Computed values

Calculations on an O atom (bonded to 1 In and 3 Ga; 2.75 Å from the defect) at an O vacancy holding one H (charge -1; as H on metal; the missing O was bonded to 1 In, 1 Ga and 1 Zn; nearest metals In at 1.9 Å, Ga at 2.1 Å, Zn at 2.1 Å, Ga at 2.8 Å and Ga at 3.2 Å) in amorphous InGaZnO4 with LAK on r²SCAN geometries (remark: such values missed their lab check; a learned potential made the glass; it may ionize in a larger cell; metals trap two of the electrons, and in HSE06 such forms are almost never as stable as charge +1) yield a quadrupole coupling C_Q of ¹⁷O of 2.41 MHz.